DFT results

Task: estimate the r2SCAN + SOC result for IrLuSn (space group P-62m) (r2SCAN-relaxed structure).
Answer: ballistic conductance per unit area across the (0001) plane 0.524 ×10¹⁵ S/m², ballistic conductance per unit area across the (10-10) plane 0.284 ×10¹⁵ S/m², ballistic conductance per unit area across the (11-20) plane 0.284 ×10¹⁵ S/m² and ballistic conductance per unit area across the (10-11) plane 0.477 ×10¹⁵ S/m²

Q: What does HSE06 hybrid DFT give for CuLi2P (space group P6_3/mmc) (r2SCAN-relaxed structure)?
A: The ballistic conductance per unit area across the (0001) plane is 0.0497 ×10¹⁵ S/m², the ballistic conductance per unit area across the (10-10) plane is 0.121 ×10¹⁵ S/m², the ballistic conductance per unit area across the (11-20) plane is 0.120 ×10¹⁵ S/m² and the ballistic conductance per unit area across the (10-11) plane is 0.114 ×10¹⁵ S/m².